Simulation summary

* vacant Si site near the boundary between Si3N4 and a Si(001) substrate, 5.4 Å into the Si from interface 1, at a site bonded to 4 Si: r2SCAN meta-GGA (remark: one site in one model; the same calculation in HSE06 missed its lab check) effective U for charge state +1 0.09 eV, effective U for charge state 0 0.90 eV, effective U for charge state -1 0.21 eV
* a-In–Ga–Zn–O with cation ratio In:Ga:Zn = 2:1:3, O atom (bonded to 1 In, 1 Ga and 2 Zn at 1.89 to 2.28 Å), defect-free, quenched sample 4: HSE06 on r2SCAN geometries (remark: such values missed their lab check; a learned potential made the glass; the sign means little, as η is near 1) electric quadrupole coupling constant C_Q of the O-17 nucleus 2.31 MHz
* a-In–Ga–Zn–O with cation ratio In:Ga:Zn = 1:3:6, O atom (bonded to 2 Ga and 2 Zn; to 1 Ga and 2 Zn without the defect; 2.74 Å from the defect) at an O vacancy with one H 2.5 Å away (charge -1; as H on metal; the missing O was bonded to 1 Ga and 2 Zn; the metals nearest to the vacant site are Zn at 1.3 Å, Ga at 1.7 Å, Ga at 2.8 Å, Zn at 2.9 Å and Zn at 3.4 Å): LAK on r2SCAN geometries (remark: such values missed their lab check; a learned potential made the glass; metals trap two of the electrons, and in HSE06 such forms are almost never as stable as charge +1) electric quadrupole coupling constant C_Q of the O-17 nucleus -2.14 MHz
* GaN (wurtzite), Mg content 8.33% and Zr content 8.33% of cation sites, (0001) film at +2% biaxial strain, one quasi-random Ga40Mg4Zr4N48 cell, uniform polarization reversal through the layered hexagonal structure: DFT (PBEsol) (remark: not checked against measurements) polarisation switching barrier 321.6 meV per formula unit, total energy change on polarization reversal with the dopant configuration frozen 1.6 meV per formula unit, Ps along c (ΔP/2) 117.1 μC/cm²
* In-site-doped InN (P63mc, [C]/([C]+[In]) = 6.25%, N_C = 2.0×10²¹ cm⁻³), periodic array of neutral dopants, at the undoped r2SCAN lattice, site symmetry m, no spin-orbit coupling: TASK on r2SCAN geometries (remark: the same calculation in HSE06 missed its lab check; the host is distorted throughout the cell) computed electron-induced band gap change in the pristine host (jellium model, equal carrier density) -0.103 eV, optical band gap widening (undoped host, same electron concentration, jellium background) 2.265 eV, electron optical effective mass (undoped host, same electron concentration, jellium background) 0.525 m₀, bare plasma energy of the jellium-doped host at the same electron density 2.29 eV
* the reaction Ni(CH3CH(CH2)CH3)Cl* → NiCl* + CH3CH(CH2)CH3* on Al-terminated Ni2Al3(10-11): rev-vdW-DF2 (remark: this method missed its lab check) activation barrier relative to the adsorbed reactant 0.22 eV
* the gas-phase dissociative electron attachment e⁻ + As(NHMe)3 → As(NHMe)2 + NHMe⁻: CCSD(T)//ωB97X-D3(BJ) (remark: not checked against measurements) thermodynamic energy threshold E_thr at 0 K 2.40 eV
* gaseous Al(O2CH), name: (formato)aluminium: G0W0@ωB97X-D3(BJ)//ωB97X-D3(BJ) vertical ionization energy from occupied level 1 (counted from the HOMO, degenerate levels as one) 8.6 eV
* HCHO(a) → CH2(a) + O(a) on the Mo(110) surface with a preadsorbed chlorine density of 8.9 atoms/nm², 1.12 nm² cell: harmonic transition-state theory on rev-vdW-DF2 (remark: this method missed its lab check on clean surfaces' barriers; the layer rearranges into a higher form than its reference, and a lower one may exist; any barrier to entering the layer is left out) log10(sr) at 300 °C, with sr the reactive sticking coefficient without blocking by the layer -3.5
* AlCl3 adsorbed on the (110) face of CoAl terminated by both aluminum and cobalt and already bearing 17.6 cobalt adatoms per square nanometer, 0.91 nm² cell: rev-vdW-DF2 (remark: an adsorbed state may be short-lived; it may split as it lands) q_Bader(ads) -0.08 e, change in work function due to adsorption 0.30 eV, highest harmonic wavenumber of the adsorbate 535 cm^-1
* C interstitial (C_i) near the interface, nitrided SiO2 on 4H-SiC polar faces, 5.6 Å into the amorphous SiO2 from interface 1, the Si face, (0001), of 4H-SiC against nitrided SiO2, bonded to 1 O + 1 Si at charge +2, bonded to 1 O + 2 Si at charge -1: TASK (remark: one site in one model; one charge is only metastable; includes a wider rearrangement of the stack; not converged with the cell's size; the same calculation in HSE06 missed its lab check) thermodynamic transition level ε(+2/+1) relative to the 4H-SiC valence band maximum -1.05 eV
* vacuum-separated HfO2 (100) slab containing 8 cation planes and constructed from the tetragonal structure (space group P42/nmc), indexed on a 3.6 × 3.6 × 5.2 Å cell, with 1 × (O replaced by NH) on each face per 37 Å² cell: r2SCAN+rVV10 (remark: not checked against measurements; it may have no barrier to the lower form; rough, as the bare film leaves this phase; only metastable) energy per O-to-NH exchange on the clean film by reaction with NH3 and loss of H2O (products minus reactants) 1.661 eV
* β-Ga2O3 (C2/m), Be on Ga's site next to In on Ga's site, charge +1, spin 1, on the Ga site with 4 O at a mean 1.84 Å and the Ga site with 6 O at a mean 2.00 Å, about C1 symmetry, nucleus: Ga with 4 O at 1.82 to 1.93 Å, 3.2 Å from the atom with the most spin: DD-PBE0 on HSE06 geometries (remark: the isotropic part lacks core polarization) ⁶⁹Ga isotropic hyperfine coupling -31.8 MHz, Ga-69 dipolar hyperfine constant A_dip (A∥ = A_iso + 2A_dip) 0.58 MHz
* interstitial O near the HfSiO4/Si(001) interface, 7.1 Å into the amorphous HfSiO4 from interface 2, the lower (001) face of Si against HfSiO4, bonded to 1 Hf + 1 O at charge 0, bonded to 1 Hf + 1 Si at charge -2, Fermi level at the VBM of Si, against O2 molecules: r2SCAN meta-GGA (remark: one site in one model; not checked against measurements) ΔEf, charge state 0 1.36 eV, ΔEf, charge state -2 -2.24 eV
* amorphous Ga-Zn mixed oxide with a molar Ga-to-Zn ratio of 1:1, Zn atom (bonded to 4 O at 1.94 to 2.06 Å), defect-free, quenched sample 5: HSE06 on r2SCAN geometries (remark: such values missed their lab check; a learned potential made the glass; the sign means little, as η is near 1) electric quadrupole interaction constant C_Q(⁶⁷Zn) -19.1 MHz
* As2Se3 (amorphous), reaction As-Se + H2 → As-H + H-Se of one molecule with one As-Se bond, at one 2.44 Å bond picked for a low transition state, with the attacked As bonded to 3 Se, and the leaving Se to 2 As at an angle of 84° to the bond: rev-vdW-DF2 on r2SCAN+rVV10 geometries (remark: the same calculation in r2SCAN+rVV10 missed its lab check on reaction energies; a learned potential made the glass) ΔrE relative to the infinitely separated molecule and glass, negative if exoergic 0.38 eV